{"formula": "Hf2Zr2CN3", "sg": "R3m", "case": "S substituting for N (next to 6 Zr), 1 in 12", "xc": "r2SCAN+rVV10", "density of states N(E) averaged over approximately EF ± 0.4 eV [states/eV per atom]": 0.249}
{"formula": "face-centered cubic Rh", "case": "substitutional cadmium, substitution level 1/27", "xc": "PBEsol", "density of states N(E) averaged over approximately EF ± 0.4 eV [states/eV per atom]": 1.418}
{"formula": "VMoN2", "sg": "P3m1", "case": "iron incorporated on the vanadium sublattice (site 1 of 2), doped with 25% iron", "xc": "PBEsol", "density of states N(E) averaged over approximately EF ± 0.4 eV [states/eV per atom]": 0.457, "spin polarization P close to the Fermi level [%]": 2.97, "net spin magnetisation per cell [μ_B]": 2.516, "maximum site-projected spin moment [μ_B]": 2.668}
{"formula": "Cu4TiP2As2", "sg": "P4/mmm", "case": "neutral P vacancy (8-fold site), 36-atom cell", "xc": "PBEsol", "density of states N(E) averaged over approximately EF ± 0.4 eV [states/eV per atom]": 0.437}
{"formula": "CoNiSi4", "sg": "Pmmn", "xc": "LDA", "density of states N(E) averaged over approximately EF ± 0.4 eV [states/eV per atom]": 0.198}
{"formula": "Fe7Co", "sg": "I4/mmm", "case": "neutral vacancy on the cobalt sublattice, biaxial ε∥ = -2.4% on (001), 32 atoms/cell", "xc": "PBEsol", "density of states N(E) averaged over approximately EF ± 0.4 eV [states/eV per atom]": 0.884, "spin polarization P close to the Fermi level [%]": 16.13, "net spin magnetisation per cell [μ_B]": 68.68, "maximum site-projected spin moment [μ_B]": 2.412}
{"formula": "Nb2VC3", "sg": "Immm", "xc": "PBE", "density of states N(E) averaged over approximately EF ± 0.4 eV [states/eV per atom]": 0.499, "ΔE_mix vs. Fm-3m NbC and Fm-3m VC [meV atom⁻¹]": 53.75}
{"formula": "δ′-Ti2N", "case": "carbon incorporated on the nitrogen sublattice, doped with 25% carbon", "xc": "revPBE", "density of states N(E) averaged over approximately EF ± 0.4 eV [states/eV per atom]": 0.504}
{"formula": "ordered Sn1.5Ge0.5C", "sg": "P6_3mc", "xc": "r2SCAN+rVV10", "density of states N(E) averaged over approximately EF ± 0.4 eV [states/eV per atom]": 0.191}
{"formula": "NbWSi4", "sg": "Cmmm", "case": "neutral vacancy on the silicon sublattice (next to 3 Nb, 5 Si and 2 W), 36 atoms per supercell", "xc": "PBEsol", "density of states N(E) averaged over approximately EF ± 0.4 eV [states/eV per atom]": 0.357}
{"formula": "Hf7TiC4N4", "sg": "Pmm2", "case": "tungsten incorporated on the hafnium sublattice (site 5 of 5), substitution level 1/14", "xc": "PBEsol", "density of states N(E) averaged over approximately EF ± 0.4 eV [states/eV per atom]": 0.251}
{"formula": "ReWMo2P4As4", "sg": "P1", "xc": "SCAN", "density of states N(E) averaged over approximately EF ± 0.4 eV [states/eV per atom]": 0.230}
{"formula": "AlInCO", "sg": "P3m1", "xc": "PBEsol", "density of states N(E) averaged over approximately EF ± 0.4 eV [states/eV per atom]": 0.162}
{"formula": "MoAs", "sg": "P6_3/mmc", "case": "antimony incorporated on the molybdenum sublattice (site 2 of 2), substitution level 1/16", "xc": "PBE", "density of states N(E) averaged over approximately EF ± 0.4 eV [states/eV per atom]": 0.501}
{"formula": "PaSO", "sg": "F-43m", "case": "P substituting for S, 1 in 8", "xc": "PBEsol", "density of states N(E) averaged over approximately EF ± 0.4 eV [states/eV per atom]": 1.484}
{"formula": "NbMoRu6", "sg": "P4/mmm", "case": "+2% biaxial strain in the (001) plane", "xc": "LAK", "density of states N(E) averaged over approximately EF ± 0.4 eV [states/eV per atom]": 1.009}
{"formula": "TiCo3Al2", "sg": "Pmma", "xc": "PBE", "density of states N(E) averaged over approximately EF ± 0.4 eV [states/eV per atom]": 0.501, "spin polarization P close to the Fermi level [%]": 32.08, "maximum site-projected spin moment [μ_B]": 0.483}
{"formula": "Bi2Te3-type In2Te3", "sg": "R-3m", "case": "bismuth incorporated on the tellurium sublattice (6-fold site), doped with 4.76% bismuth", "xc": "PBE+D3", "density of states N(E) averaged over approximately EF ± 0.4 eV [states/eV per atom]": 0.367}
{"formula": "Ti3AlC", "sg": "Pm-3m", "case": "lead incorporated on the aluminum sublattice, doped with 25% lead", "xc": "optB88-vdW", "density of states N(E) averaged over approximately EF ± 0.4 eV [states/eV per atom]": 0.833}
{"formula": "Si2CGe", "sg": "R3m", "case": "at a (0001) biaxial strain of +0.5%, indices referred to the ordered structure's axes", "xc": "PBE", "density of states N(E) averaged over approximately EF ± 0.4 eV [states/eV per atom]": 0.204}
{"formula": "Si7Ge", "sg": "R3", "case": "Ga substituting for Ge, 1 in 4", "xc": "LDA", "density of states N(E) averaged over approximately EF ± 0.4 eV [states/eV per atom]": 0.123}
{"formula": "LaNi4Zn", "sg": "P-6m2", "xc": "SCAN", "remark": "doubtful", "density of states N(E) averaged over approximately EF ± 0.4 eV [states/eV per atom]": 0.745}
{"formula": "delta-TiH2", "sg": "Fm-3m", "case": "neutral H vacancy, 48-atom cell", "xc": "LDA", "density of states N(E) averaged over approximately EF ± 0.4 eV [states/eV per atom]": 0.488}
{"formula": "Ti2WMoTe8", "sg": "P3m1", "xc": "rev-vdW-DF2", "density of states N(E) averaged over approximately EF ± 0.4 eV [states/eV per atom]": 0.437}